Computed values

At the r²SCAN level, NaTa2Se4 (space group #44) shows a magnetization M of 0.00 μB per atom.